Calculated properties

1. triclinic MnGa2 in P-1, (001) surface plane: r²SCAN surface energy 0.9 J/m2
2. monoclinic Ga3AsTeSe2 in Cm, (10-1) surface plane: r²SCAN+rVV10 surface energy 0.6 J/m2